DFT results

DFT-LDA predicts that CdZnS₂ (I-42d) has a volume of 21 Å³/atom.
MS2 gives GaAl₂ (I4/mmm) (at 5 GPa) a volume of 16 Å³/atom.
MACE-MPA-0 (machine-learned potential) gives GaAl₂Sb₃ (I-4m2) ([001] axis strained uniaxially by +0.5%) a volume of 30 Å³/atom.
PET-OMat-S (machine-learned potential) predicts that Mg3ZnSe4 (Pm-3m) has a volume of 21 Å³/atom.